Ti solute at the Σ7(321)[-111] STGB of fcc Cu, substituting for Cu 0.5 Å from the boundary plane, one solute atom per 0.96 nm²
functional: r2SCAN meta-GGA
remark: this method missed its lab check
segregation energy relative to a substitutional site in bulk Cu (negative = favorable segregation): -0.32 eV